{"formula": "HfZrO4", "sg": "P-421m", "case": "(001) surface, 6.4 Å film", "xc": "r²SCAN", "valence band maximum below the vacuum level [eV]": 6.6}
{"formula": "zinc-blende ZnO(110) slab", "case": "9.8 Å film", "xc": "GGA-PBE", "valence band maximum below the vacuum level [eV]": 6.0, "experimental value": "ZnO (P63mc): ionisation energy = 7.3 eV (n-type, photoelectric emission)"}
{"formula": "SnCO4(100) slab", "sg": "I-4, tetragonal", "case": "4.8 Å film", "xc": "GGA-PBE", "valence band maximum below the vacuum level [eV]": 7.7}
{"formula": "Al2CS(11-20) slab", "sg": "R3m, rhombohedral", "case": "8.6 Å film", "xc": "PBE0@PBE", "valence band maximum below the vacuum level [eV]": 5.5}
{"formula": "tetragonal thallium indium ditelluride(101) slab", "case": "10.9 Å film", "xc": "GGA-PBEsol", "valence band maximum below the vacuum level [eV]": 4.7}
{"formula": "CoNbO4(100) slab", "sg": "C2/m, monoclinic", "case": "17.3 Å film", "xc": "GGA-PBEsol", "remark": "doubtful: the cells may differ in a second way, such as a distortion that only some of them made, so their differences needn't come from the stated change", "valence band maximum below the vacuum level [eV]": 7.9}
{"formula": "dipotassium sodium hexafluoroaluminate(110) slab", "sg": "Fm-3m, cubic", "case": "8.6 Å film", "xc": "r²SCAN+D3(BJ)-ATM", "valence band maximum below the vacuum level [eV]": 7.9}
{"formula": "ZrSn2S6", "case": "substitutional P on the S site (P_S) (next to 1 Sn and 2 Zr) in a sheet, 8.33% P", "xc": "LDA", "valence band maximum below the vacuum level [eV]": 6.3}
{"formula": "MnP2SnSe6", "case": "sheet", "xc": "GGA-PBE", "valence band maximum below the vacuum level [eV]": 4.8}
{"formula": "copper indium telluride", "sg": "P-4m2, tetragonal", "case": "sheet, 1 layer", "xc": "PBE+D3(BJ)", "valence band maximum below the vacuum level [eV]": 4.6}
{"formula": "ordered Hf0.5Zr0.5Se0.5S2.5", "case": "sheet", "xc": "LDA", "remark": "doubtful", "valence band maximum below the vacuum level [eV]": 5.8}
{"formula": "ordered Hf0.5Ti0.5O2(010) slab", "sg": "P21/c, monoclinic", "case": "9.5 Å film", "xc": "r²SCAN", "valence band maximum below the vacuum level [eV]": 7.9}
{"formula": "ordered In0.2Al0.8P0.4As0.6(11-20) slab", "sg": "R3m, rhombohedral", "case": "4.0 Å film", "xc": "GGA-PBEsol", "valence band maximum below the vacuum level [eV]": 5.7}
{"formula": "ordered Mg0.5Zn0.5O(11-20) slab", "sg": "P3m1, trigonal", "case": "8.2 Å film", "xc": "r²SCAN+rVV10", "valence band maximum below the vacuum level [eV]": 6.0}
{"formula": "indium monoselenide", "sg": "R3m, rhombohedral", "case": "sheet, 1 layer", "xc": "LDA", "valence band maximum below the vacuum level [eV]": 6.1}
{"formula": "Mg2SnS3(10-10) slab", "sg": "P-3m1, trigonal", "case": "16.4 Å film", "xc": "GGA-PBEsol", "valence band maximum below the vacuum level [eV]": 3.9}
{"formula": "B4N3P", "sg": "R-3m", "case": "sheet, 5 layers", "xc": "r²SCAN", "remark": "doubtful", "valence band maximum below the vacuum level [eV]": 6.0}
{"formula": "monoclinic ZrO2", "sg": "P21/c", "case": "(100) surface, 15.2 Å film", "xc": "PBE0@PBE", "valence band maximum below the vacuum level [eV]": 8.8}
{"formula": "Janus SnSSe", "sg": "P3m1, trigonal", "case": "sheet, 5 layers", "xc": "HSE06@PBE", "remark": "doubtful", "valence band maximum below the vacuum level [eV]": 5.7}
{"formula": "HfZr2SeS5", "case": "sheet", "xc": "GGA-PBE", "valence band maximum below the vacuum level [eV]": 6.2}
{"formula": "rock-salt RbCl", "sg": "Fm-3m", "case": "(001) surface, 9.8 Å film", "xc": "vdW-DF-cx", "valence band maximum below the vacuum level [eV]": 5.8}
{"formula": "Pb2CdS2Se", "sg": "P-3m1", "case": "(10-10) surface, 10.7 Å film", "xc": "GGA-PBEsol", "valence band maximum below the vacuum level [eV]": 5.0}
{"formula": "Al2B3P5(010) slab", "sg": "Cm, monoclinic", "case": "6.8 Å film", "xc": "GGA-PBEsol", "valence band maximum below the vacuum level [eV]": 5.5}
{"formula": "Ga3PAs2(010) slab", "sg": "Imm2, orthorhombic", "case": "5.9 Å film", "xc": "LDA", "valence band maximum below the vacuum level [eV]": 5.2}
{"formula": "NaNbO3", "sg": "R3c", "case": "(11-20) surface, 5.4 Å film", "xc": "LDA", "valence band maximum below the vacuum level [eV]": 5.9}
{"formula": "CdI2-type platinum diselenide", "case": "sheet, 2 layers", "xc": "LDA", "valence band maximum below the vacuum level [eV]": 5.0}
{"formula": "BiSbSeTe2", "sg": "C2/m, monoclinic", "case": "sheet, 3 layers", "xc": "PBE0@PBE", "valence band maximum below the vacuum level [eV]": 5.2}
{"formula": "ordered In0.5Al0.5As0.5P0.5(11-20) slab", "sg": "P3m1, trigonal", "case": "6.2 Å film", "xc": "r²SCAN", "valence band maximum below the vacuum level [eV]": 5.7}
{"formula": "ZrSSe", "case": "sheet", "xc": "r²SCAN", "valence band maximum below the vacuum level [eV]": 6.2}
{"formula": "3R-silver indium oxide(11-20) slab", "case": "6.6 Å film", "xc": "vdW-DF-cx", "valence band maximum below the vacuum level [eV]": 5.2}
{"formula": "SrCu2O3(100) slab", "sg": "Cmmm, orthorhombic", "case": "8.0 Å film", "xc": "GGA-PBE", "valence band maximum below the vacuum level [eV]": 4.3}
{"formula": "4H-silicon carbide(10-10) slab", "case": "8.0 Å film, hydrogen-capped", "xc": "GGA-PBEsol", "valence band maximum below the vacuum level [eV]": 5.0}